DFT results

Formula  Symmetry  Case  Theory  Remark  Result
ilmenite-type ZnGeO₃  -  Er substitutional on Zn  r2SCAN with HSE06 band edges  4f levels left out  (+/0) level relative to the valence band maximum 4.40 eV; (+/0) level's depth below the conduction band minimum 0.02 eV
delafossite AgRhO2  R-3m  F on O's site, in the growth that favours it most  r2SCAN with HSE06 band edges  further charges may be stable  defect formation energy ΔHD,q (q = +1, EF = EV) 0.28 eV; defect formation energy ΔHD,q (q = 0, EF = EV) 2.35 eV
HfCa₆O₈  #225  O interstitial  r2SCAN with HSE06 band edges  -  unpaired electron count at charge +1 1; unpaired electron count at charge 0 0.00; unpaired electron count at charge -1 1; unpaired electron count at charge -2 0.00
Ga₄Sb₃As (110)  #121  Ga₂SbAs-terminated, with Ga beneath, from the bulk band edges  r2SCAN+rVV10  -  EA 4.21 eV
ordered zincblende SiGe  -  migration of the Zn interstitial, q=0  RPA+ on r2SCAN's orbitals  r2SCAN's gap at that k-point is only 0.21 eV in one structure, and the RPA is unsure at small gaps  migration barrier in all three dimensions 1.00 eV
wolframite-type MoMgO₄  #13  self-trapped hole (STH)  r2SCAN  -  E_trap 0.63 eV; height of the level above the top of the valence band 1.81 eV; energy cost of the lattice distortion 1.18 eV; hopping barrier 0.19 eV
Tl₃SbBr₆  #84  -  r2SCAN+rVV10  -  mean atomic volume 32.3 Å³ per atom
La₆SCl₈  #148  -  r2SCAN+rVV10  -  single-layer strain on separation from the parent crystal -0.7 %; interlayer spacing in the crystal 9.22 Å; shortest interlayer contact 3.60 Å